compound	space group	system	method	third- to second-order force ratio F3/F2 in percent at classical thermal displacements	percentage of the inverse lifetime of heat-carrying phonons due to four-phonon collisions	wave-like tunneling share of κL in percent
strontium germanide (Sr2Ge)	#225	temperature: 600 K	r²SCAN	28	13	8
VB2O4	#15	temperature: 300 K	r2SCAN+U	11	2	1
PtSiS	Pca21	at 300 K	r²SCAN	11	4	0.00
lithium strontium cobalt nitride (LiSr2CoN2)	#136	temperature: 300 K	r²SCAN	21	6	2
GaSiPS	P3m1	at 300 K	r2SCAN+rVV10	16	9	0.00
Pr2Te4O11	#15	temperature: 600 K	r²SCAN	23	19	44
bismuth scandium oxide (BiScO4)	#13	temperature: 300 K	r²SCAN	15	3	3
MgNiGeO4	#74	temperature: 600 K	r2SCAN+U	23	5	5
indium ruthenium oxide (InRuO4)	#13	temperature: 600 K	r²SCAN	21	8	7
cerium osmium boride (CeOs4B4)	#86	temperature: 600 K	r²SCAN	18	5	3
Ni2P2Se3S3	P1	at 300 K	r2SCAN+rVV10	16	4	1
chromium hafnium tantalum oxide (CrHfTaO6)	#102	temperature: 300 K	r2SCAN+U	14	6	4
TiSb3S8	#166	temperature: 600 K	r2SCAN+rVV10	24	10	12
strontium calcium selenide (SrCa4Se5)	#12	temperature: 600 K	r2SCAN+rVV10	25	17	7
rubidium lutetium beryllium fluoride (RbLuBeF6)	#11	temperature: 300 K	r²SCAN	18	14	15
strontium calcium phosphide (SrCa4P8)	#12	temperature: 600 K	r²SCAN	25	12	12